| Crystal | Symmetry | System | Functional | Remark | Highest Γ-point phonon frequency [cm^-1] |
|---|---|---|---|---|---|
| TaCoSi | F-43m | - | PET-OMat-S (machine-learned potential) | without LO-TO splitting | 320 |
| D1a MoNi4 | - | +3% biaxial strain in the (001) plane | DFT (PBEsol) | without LO-TO splitting | 255 |
| PtGe2 | Pnnm | +2% biaxial strain in the (001) plane | DFT (PBEsol) | without LO-TO splitting | 242 |
| Au2N2C2SO | Pm | +3% biaxial strain in the (001) plane, other dimensions held | r2SCAN+D3(BJ) | without LO-TO splitting | 2262 |
| Al4NP2As | Cm | - | GFN1-xTB (tight binding) | without LO-TO splitting | 472 |
| Sr2ZnO3 | Pnma | - | MACE-MPA-0 (machine-learned potential) | without LO-TO splitting | 474 |
| Hf2IrPd | Fm-3m | on the lattice of Hf2MnPd | DFT (r2SCAN) | without LO-TO splitting | 156 |
| Zr2S2SeTe | P3m1 | - | DFT (LDA) | without LO-TO splitting | 324 |
| La2AsTe | P4/mmm | - | DFT (PBEsol) | without LO-TO splitting | 179 |
| HYSe2 | R3m | - | DFT (PBEsol) | without LO-TO splitting | 1043 |
| CGe3Si8 | P3m1 | - | DFT (PBEsol) | without LO-TO splitting | 737 |
| CaYSeS | R3m | +1.2% shear strain between [0001] and [1-100] | MACE-MPA-0 (machine-learned potential) | without LO-TO splitting | 246 |